Calculated properties

With HSE06 hybrid DFT, we obtain for thallium indium zirconium telluride (TlIn3ZrTe4) [P-1, No. 2] (remark: doubtful: it includes the strain energy of another functional's geometry) an alloy formation enthalpy from the C2/m parent compounds Tl4ZrTe4 and In4ZrTe4 of -3.206 meV/atom.

With SCAN0, we obtain for thallium indium zirconium telluride (Tl2In2ZrTe4) [P-1, No. 2] (remark: doubtful: it includes the strain energy of another functional's geometry) an alloy formation enthalpy from the C2/m parent compounds Tl4ZrTe4 and In4ZrTe4 of -8.909 meV/atom.